Simulation summary

With r²SCAN, we obtain for PbSnSTe(11-20) surface (space group R3m) (8.6 Å film) a conduction band minimum below the vacuum level of 3.58 eV.
Calculations on a neutral Nb vacancy in C11b NbSi2 (27-atom cell) with GGA-PBE yield a near-Fermi-level density of states (DOS, window half-width ≈ 0.4 eV) of 0.439 states/eV per atom.
Calculations on N substituting for S (6-fold site) in CsFeS2 (space group Imm2) (1 in 16) with r²SCAN+rVV10 (remark: doubtful: it includes the strain energy of another functional's geometry) yield a substitution energy of 2.51 eV.
With GGA-PBE, we obtain for YNi2B2C (space group I4/mmm) a near-Fermi-level density of states (DOS, window half-width ≈ 0.4 eV) of 0.393 states/eV per atom.
Calculations on C substituting for N (next to 2 Hf and 4 Ti) in HfTiN2 (space group P4/mmm) (1 in 16) with GGA-PBEsol yield a near-Fermi-level density of states (DOS, window half-width ≈ 0.4 eV) of 0.390 states/eV per atom.
Calculations on Zn-site Sb in ZnCo2S4 (space group I4_1/amd) (1 in 4) with GGA-PBEsol (remark: doubtful) yield a M_tot per cell of 0.388 μB and a maximum spin magnetic moment on a single atom of 0.036 μB.
Calculations on ordered In0.75Ga0.25Te0.5Se0.5 (space group P3m1) with HSE yield a calculated largest Eg near the Fermi energy of 0.682 eV and a calculated energy gap between occupied and unoccupied states of 0.682 eV.
Calculations on LaScTe (space group P4/nmm) with r²SCAN yield an enthalpy of formation of -1.10 eV atom⁻¹.
With B3LYP, we obtain for Se-site Cl in MgPbSSe (space group R3m) (25% Cl) (remark: doubtful: the moment doesn't fit the electron count, so bands are partly filled on this k-mesh) a calculated largest Eg near the Fermi energy of 0.542 eV, a calculated energy gap between occupied and unoccupied states of 0.000 eV, a M_tot per cell of 0.750 μB and a maximum spin magnetic moment on a single atom of 0.069 μB.
Calculations on a (100)-oriented slab of RhCo (about 8 Å thick ({0001} on the underlying hexagonal axes), with Al for the outermost Co) with GGA-PBEsol yield a near-Fermi-level density of states (DOS, window half-width ≈ 0.2 eV) of 1.124 states/eV per atom, an electron spin polarization in an energy window around EF of -25.75 % and a maximum spin magnetic moment on a single atom of 1.672 μB.
Calculations on a 2D sheet of BiSb5Te9 (space group Cm) (1 layer) with r²SCAN+D3(BJ) yield a mean distance to the closest neighbouring atom of 3.023 Å, a thickness t measured between outermost atomic centres of 7.457 Å, a lattice parameter a of 4.276 Å and a b-axis length of 22.27 Å.
With PBE+D3(BJ), we obtain for Na-site Pb in NaLi2F3 (space group P2_1/m) (1 in 4) a calculated largest Eg near the Fermi energy of 4.372 eV and a calculated energy gap between occupied and unoccupied states of 0.000 eV.
With GGA-PBEsol, we obtain for InBP2(11-20) surface (space group R3m) (7.4 Å film) (remark: doubtful: it includes the strain energy of another functional's geometry) a specific surface energy of 0.26 J m-2.
Calculations on Ge4Si3C3 (space group Cm) with GGA-PBEsol yield a lattice parameter a of 5.809 Å, a b-axis length of 3.353 Å and a lattice parameter c of 15.21 Å.
With GGA-PBE, we obtain for ordered Cd0.5Zn0.5Se (space group P-4m2) a lattice parameter a of 4.200 Å, a lattice parameter c of 6.023 Å, a volumetric mass density of 5.247 g/cc, a mean distance to the closest neighbouring atom of 2.546 Å and an average distance d_avg from Se to the 4 nearest atoms of 2.587 Å.
Calculations on the (110) surface of MnZnPd2 (space group Pmmm) (6.7 Å film) with PET-OMat-S (machine-learned potential) yield a specific surface energy of 1.17 J m-2.